CsFeF6 [Cmmm, #65] was studied in r2SCAN+U, where its computed minimum direct band gap equals 2.55 eV. Within r2SCAN, Pb3MoO6 (01-1) [P-1, #2] is found to have a surface energy σ of 0.3 J/m². Within PBEsol, with HSE06's band energies, GeSi4S6 [F-43m, #216] (carriers: both) is found to have an ambipolar carrier mobility of 15 cm2/V·s. Within r2SCAN+rVV10, Cs2TlAs3P4 [Cmc21, #36] is found to have a mass per unit volume of 4.36 g/cc, a formation energy with respect to competing phases of 31 meV/atom and a cohesive energy per atom of 3.07 eV atom⁻¹. Within r2SCAN+rVV10, Na3LiPd2H12 [P-4m2, #115] is found to have a formation energy of -0.2 eV atom⁻¹. Within r2SCAN, FeZnGaGe [P42nm, #102] is found to have a largest local moment of 0.83 μB, a saturation magnetic polarisation J_s of 0.00 T and an energy change from FM to the most stable non-FM ordering of -7 meV per magnetic atom. AcZnAsO [P4/nmm, #129] (temperature: 300) was studied in HSE06, where its κ_L along the highest-κ_L direction (BTE, HSE06, 300 K) equals 7.96 W m-1 K-1, its average isotopically pure lattice thermal conductivity at room temperature (BTE, HSE06) equals 6.17 W m-1 K-1, its 4ph share of the total scattering rate of heat-carrying phonons at room temperature (HSE06 phonon BTE) equals 5.9 %, its Λ_50 at room temperature (phonon BTE, HSE06) equals 22.5 nm, its aa component of the lattice thermal conductivity tensor at room temperature (phonon Boltzmann equation, DFT-HSE06) equals 7.96 W m-1 K-1 and its κ_lat along the b axis at room temperature from the phonon Boltzmann equation in HSE06 equals 7.96 W m-1 K-1. B2O3 (100) [Aea2, #41] was studied in r2SCAN, where its surface energy σ equals 0.6 J/m². Experiment gives B2O3 (phase not stated) a mean surface energy of 0.096 J/m² (solid).